Computed values

Calculations on Rh₆NbTa in P4/mmm, No. 123 with PET-OMAD-S (machine-learned potential) yield a mean atomic volume of 14.2 Å³ per atom.
With MACE-MPA-0 (machine-learned potential), we obtain for Co₈InGeAl₆ in Fmmm, No. 69 a lowest zone-centre optic mode frequency (negative when imaginary) of 99.44 cm^-1.